Calculated properties

H2O on ruthenium(10-15) with a Me-amd precoverage of 2.4 per nm², 1.69 nm² cell, Me-amd: N,N'-dimethylacetamidinate
functional: r2SCAN+rVV10//rev-vdW-DF2
remark: the same calculation in rev-vdW-DF2 missed its lab check on clean surfaces
adsorption energy E_ads (negative = bound): -0.79 eV

O-precovered Mo(110) (10.7 O per nm²) with adsorbed CH3, A = 1.12 nm²
functional: RPBE//rev-vdW-DF2
remark: the same calculation in rev-vdW-DF2 missed its lab check on clean surfaces; the layer has a lower arrangement that the search missed
adsorption energy E_ads (negative = bound): -1.66 eV

N2O adsorbed on Ir(111) precovered with 9.7 O per nm², 1.03 nm² cell
functional: optB88-vdW//rev-vdW-DF2
remark: the same calculation in rev-vdW-DF2 missed its lab check on clean surfaces; the search may have missed a lower arrangement of the layer
adsorption energy E_ads (negative = bound): -0.30 eV

PH3 adsorbed on GaN(0001), Cl-terminated at θ = 3/4 with respect to top Ga, coverage 0.95 × 10¹⁴ cm⁻², molecular state
functional: r2SCAN+rVV10
remark: not checked against measurements; the slab has an unscreened polarization field; at best metastable, as a reacted form is lower in r2SCAN+rVV10; a bond of the surface opens
adsorption energy (negative if bound): -0.51 eV

SiMe2(NMe2)2 adsorbed on bare monoclinic HfO2(001), coverage 0.95 per nm², intact
functional: RPBE-D3//r2SCAN+rVV10
remark: not checked against measurements; the surface is metastable, as it has a lower form; a bond of the surface opens
adsorption energy (negative if bound): -1.62 eV

AlH3(N(CH3)3) adsorbed on Rh(111) precovered with 1.9 acac per nm², 1.57 nm² cell, acac: acetylacetonate
functional: optB88-vdW//rev-vdW-DF2
remark: the same calculation in rev-vdW-DF2 missed its lab check on clean surfaces; it may split as it lands
adsorption energy E_ads (negative = bound): -3.60 eV